First-principles data

formula & symmetry & case & functional & result & observed \\
\hline
NaCs3BrICl2 & No. 123 & - & GGA-PBEsol & density 3.357 g/cm^3; mean nearest-neighbour (NN) spacing 3.395 Å; unit cell dimension a 7.139 Å; unit-cell parameter c 6.790 Å; mean Na-site bond distance (CN = 6) 3.511 Å & - \\
CaMn2O3 & No. 65 & - & GGA-PBE & density 4.401 g/cm^3; mean nearest-neighbour (NN) spacing 2.033 Å; unit cell dimension a 3.923 Å; b 11.61 Å; unit-cell parameter c 3.279 Å; mean Ca-site bond distance (CN = 8) 2.541 Å & - \\
AgAuBr2 & No. 156 & - & PBE+D3(BJ) & density 7.312 g/cm^3; mean nearest-neighbour (NN) spacing 2.755 Å; unit cell dimension a 4.210 Å; unit-cell parameter c 13.75 Å; mean Br-site bond distance (CN = 4) 2.776 Å & - \\
Li3SrAlTe4 & No. 215 & (001)-plane biaxial strain: +2% & GGA-PBE & density 3.670 g/cm^3; mean nearest-neighbour (NN) spacing 2.809 Å; distance from aluminum to the closest atom in its first coordination shell 2.672 Å; first-shell Al bond distance (max.) 2.672 Å; perpendicular strain ε⊥ along the (001) normal -1.926 % & - \\
MnTiSe2Br2 & No. 25 & - & rev-vdW-DF2 & density 4.908 g/cm^3; mean nearest-neighbour (NN) spacing 2.564 Å; unit cell dimension a 3.618 Å; b 5.164 Å; unit-cell parameter c 7.615 Å; mean distance between the Se site and its first-shell neighbors 2.576 Å & - \\
Mo3Fe3Sn2 & No. 166 & - & GGA-PBEsol & density 9.842 g/cm^3; mean nearest-neighbour (NN) spacing 2.589 Å; unit cell dimension a 4.364 Å; unit-cell parameter c 21.26 Å; mean Sn-site bond distance (CN = 14) 2.855 Å & - \\
B2 MgLu & - & - & GGA-PBE & density 6.406 g/cm^3; mean nearest-neighbour (NN) spacing 3.225 Å; unit cell dimension a 3.724 Å; mean Lu-site bond distance (CN = 8) 3.225 Å & a = 3.7 Å (CsCl type) \\
ordered Cd0.6Zn0.4S & No. 139 & - & GGA-PBEsol & density 5.717 g/cm^3; mean nearest-neighbour (NN) spacing 2.580 Å; unit cell dimension a 3.732 Å; unit-cell parameter c 26.20 Å; mean Cd-site bond distance (CN = 6) 2.647 Å & - \\